Calculated properties

Calculations on HfZr2PtAu2Al3 (space group Amm2) with r2SCAN meta-GGA yield a density of states within about 0.4 eV of the Fermi level of 0.360 states/eV per atom.
Calculations on the (100) surface of PdNi4Cu4 (space group I4/mmm) (7.6 Å film) with HSE06 hybrid DFT yield a density of states within about 0.2 eV of the Fermi level of 0.236 states/eV per atom, a spin polarisation near the Fermi level of 13.48 % and a largest spin moment on one atom of 0.908 μB.
Calculations on the (001) surface of CaPtGe (space group P21/c) (10.5 Å film) with r2SCAN+SOC (remark: doubtful: it includes the strain energy of another functional's geometry) yield a surface energy of 1.38 J/m2.
With HSE06 hybrid DFT, we obtain for NbRuIr2 (space group P4/mmm) a density of states within about 0.4 eV of the Fermi level of 0.482 states/eV per atom.
With r2SCAN meta-GGA, we obtain for the point defect Cd_Ca in CaMnRuGe2 (space group I-4m2) (1/5 substitution) a density of states within about 0.4 eV of the Fermi level of 0.443 states/eV per atom, a spin polarisation near the Fermi level of -13.60 %, a net spin moment of the cell of 15.3 μB and a largest spin moment on one atom of 3.483 μB.
With DFT-LDA, we obtain for Ti3Ta2Ru4Co (space group P4mm) a theoretical band gap of 0.00 eV.
Calculations on Nb2VMo (space group Fm-3m) with SevenNet-0 (machine-learned potential) yield a bulk modulus of 203 GPa.
With PET-MAD-S 1.6 (machine-learned potential), we obtain for Zr7TaC4 (space group P3m1) an energy of formation of -0.72 eV/atom.
With r2SCAN meta-GGA, we obtain for Cs4Mg2Cd2Sb3As (space group Fmm2) an energy of formation of -0.64 eV/atom.
With rev-vdW-DF2, we obtain for a (001) slab of TaNb5Mo6 (space group Immm) (20.3 Å thick) (remark: doubtful: it includes the strain energy of another functional's geometry) a surface energy of 2.84 J/m2.
With HSE06 hybrid DFT, we obtain for the (010) surface of Zr3Ru2Si4 (space group C2/m) (8.0 Å film) (remark: doubtful: it includes the strain energy of another functional's geometry) a surface energy of 2.24 J/m2.
Calculations on the neutral point defect In_K (site 1 of 2) in K2InBiCl6 (space group R3) (cell size N_atoms = 30) with HLE17 yield a theoretical widest gap near the Fermi level of 2.975 eV and a theoretical gap between filled and empty levels of 2.975 eV.
With WC, we obtain for the point defect W_Cd in cinnabar CdTe (space group P3121) (1/12 substitution) (remark: doubtful: the moment doesn't fit the electron count, so bands are partly filled on this k-mesh) a net spin moment of the cell of 2.111 μB and a largest spin moment on one atom of 1.558 μB.
Calculations on the neutral point defect H_i in Ti6ZnSn (space group Pm-3) (32-atom supercell, elemental reference states) with r2SCAN meta-GGA yield a defect formation energy of -0.59 eV.
With HSE06 hybrid DFT, we obtain for the point defect C_N (site 2 of 7) in HfZr4Ti2N7 (space group R3m) (doped with 14.3% carbon) a density of states within about 0.4 eV of the Fermi level of 0.284 states/eV per atom.
With BEEF-vdW, we obtain for BeAg2SnS4 (space group I-4) (remark: doubtful) a hole mass (harmonic mean over directions) of 0.599 m_e.
Calculations on the point defect Co_Cu in Cu2Al2SSe3 (space group C2) (doped with 12.5% cobalt) with HSE06 hybrid DFT yield a theoretical widest gap near the Fermi level of 1.740 eV, a theoretical gap between filled and empty levels of 1.740 eV, a net spin moment of the cell of 2 μB and a largest spin moment on one atom of 1.872 μB.
With r2SCAN meta-GGA, we obtain for Y6Ag6Al15Ge (space group P1) a lattice constant a of 8.277 Å, a lattice constant b of 8.307 Å and a lattice constant c of 8.712 Å.
Calculations on a neutral Ca-on-Pt antisite (site 3 of 4) in Ca2HfPt7P3 (space group I-4m2) (26-atom cell, from the pure elements) with r2SCAN+D3(BJ)-ATM+SOC (remark: doubtful: it includes the strain energy of another functional's geometry) yield a defect formation energy of 1.50 eV.
With r2SCAN+D3(BJ), we obtain for a nanosheet of PdBr3 (space group C2/m) (1 layer thick) a cleavage energy of 0.32 J/m2.
With GGA-PBEsol, we obtain for a (100) slab of BaIr2In5 (space group Immm) (4.3 Å thick) a density of states within about 0.2 eV of the Fermi level of 0.552 states/eV per atom.
Calculations on As substituting for S in ZnGa2S4 (space group P-42m) (1 in 16) with HSE06 hybrid DFT yield a theoretical widest gap near the Fermi level of 1.549 eV, a theoretical gap between filled and empty levels of 1.549 eV, a net spin moment of the cell of 1 μB and a largest spin moment on one atom of 0.424 μB.
Calculations on the point defect Al_Ge (site 1 of 2) in Ti2Ge (space group P31m) (1/9 substitution) with HSE06 hybrid DFT yield a density of states within about 0.4 eV of the Fermi level of 0.490 states/eV per atom.
With HSE06 hybrid DFT, we obtain for a (010) slab of LaCo2Zn5 (space group Immm) (3.6 Å thick) (remark: doubtful: it includes the strain energy of another functional's geometry) a surface energy of 1.16 J/m2.
Calculations on a (11-20) slab of La2SbSe (space group R-3m) (11.1 Å thick) with r2SCAN+SOC yield a density of states within about 0.2 eV of the Fermi level of 0.528 states/eV per atom.
Calculations on the neutral point defect P_Ga (4-fold site) in Ga2Al4N3P3 (space group Cm) (cell size N_atoms = 24) with r2SCAN meta-GGA (remark: doubtful: the result may have an error that comes from the set-up or the analysis) yield a mean outward shift of the defect site's first shell of neighbours of 0.304 Å.
Calculations on a neutral Ru-on-As antisite in CsRu2As2 (space group I4/mmm) (25-atom cell) with r2SCAN meta-GGA yield a density of states within about 0.4 eV of the Fermi level of 0.624 states/eV per atom.
With HSE06 hybrid DFT, we obtain for the point defect Sb_Bi in Cu2BiInSe4 (space group I-42m) (1/4 substitution) a substitution energy of 0.56 eV.
With r2SCAN meta-GGA, we obtain for the point defect P_N (site 3 of 6) in Nb6WCN6 (space group Cm) (1/12 substitution) a substitution energy of 2.74 eV.
With MGGAC, we obtain for MgMoF6 (space group R-3) a density of states within about 0.4 eV of the Fermi level of 0.504 states/eV per atom, a spin polarisation near the Fermi level of 100 % and a largest spin moment on one atom of 1.768 μB.
With HSE06 hybrid DFT, we obtain for Fe substituting for Ni (site 2 of 2) in Ni2CuAl4 (space group C2/m) (25% Fe) (remark: doubtful) a density of states within about 0.4 eV of the Fermi level of 0.215 states/eV per atom.
With r2SCAN+D3(BJ)+SOC, we obtain for NbW4S10 (space group Cm) a density of states within about 0.4 eV of the Fermi level of 0.213 states/eV per atom.